Simulation summary

HfTiNbVO$_{8}$ (Cm)
functional: GGA-PBEsol
total magnetic moment per atom: 0.16 μ_B/atom

Co-Ag-Cu compound CoAg$_{2}$Cu (C2/m)
functional: GGA-PBEsol
total magnetic moment per atom: 0.41 μ_B/atom

fcc Ni
functional: WC
total magnetic moment per atom: 0.62 μ_B/atom
experiment: saturation moment per atom 0.6 μB (fcc)

MnTiP2 (P-3m1)
functional: BLYP
total magnetic moment per atom: 0.60 μ_B/atom

Ta-Mo-Co compound Ta$_{2}$MoCo (Fm$\bar{3}$m), (110) surface plane, 4.5 Å film
functional: GGA-PBE
total magnetic moment per atom: 0.00 μ_B/atom

Ni-Fe compound NiFe (P4/nmm)
functional: DFT-LDA
total magnetic moment per atom: 1.53 μ_B/atom
experiment: Fe0.5Ni0.5 (alloy, Fm-3m): saturation moment per atom 1.56 μB (single crystal, 300 K, disordered, volume magnetization)

Fe-Ni-Zn-Al compound FeNi$_{3}$ZnAl$_{3}$ (P4mm), (110) surface plane, 8.3 Å film
functional: GGA-PBE
total magnetic moment per atom: 0.13 μ_B/atom

Pd-Ni-Au compound PdNiAu$_{2}$ (P4/mmm), (110) surface plane, 4.1 Å film
functional: RPBE
total magnetic moment per atom: 0.24 μ_B/atom

Fe-Pd-Pb compound FePdPb$_{4}$ (I422)
functional: r2SCAN meta-GGA
total magnetic moment per atom: 0.47 μ_B/atom

YFeNi3Pt (P-6m2)
functional: GGA-PBEsol
total magnetic moment per atom: 0.64 μ_B/atom

Fe-Ni compound Fe$_{3}$Ni$_{2}$ (I4/mmm)
functional: r2SCAN meta-GGA
total magnetic moment per atom: 1.95 μ_B/atom
experiment: Fe0.6Ni0.4 (alloy, Fm-3m): saturation moment per atom 1.82 μB

CoSi2 (P4/mmm), (110) surface, 5.7 Å film
functional: GGA-PBEsol
total magnetic moment per atom: 0.00 μ_B/atom